Simulation summary

* Ru(CO)4 adsorbed on the CH3-precovered Al-terminated RuAl(100) surface (5.6 CH3/nm²), 1.07 nm² cell: rev-vdW-DF2 (remark: the layer rearranges into a higher form than its reference, and a lower one may exist) nearest surface Al distance from adsorbate Ru 2.59 angstrom, shortest Ru_ads–Ru_surf distance 3.13 angstrom, nearest surface Ru distance from adsorbate C 2.03 angstrom, nearest surface Al distance from adsorbate C 2.13 angstrom, nearest surface Al distance from adsorbate O 1.89 angstrom, largest Ru-C bond length inside the adsorbate 2.26 angstrom